Calculated properties

We ran rev-vdW-DF2 on Ti(NH2)I4(a) → TiI4(a) + NH2(a), TiN(100), N/Ti termination and found that its dTS(Ti-N), breaking bond is 2.94 Å, its magnitude of the TS imaginary frequency with the slab atoms held fixed is 130 1/cm, its net Bader charge of the adsorbate at the transition state is -1.12 e and its ΔZPE‡ (forward) is -0.01 eV.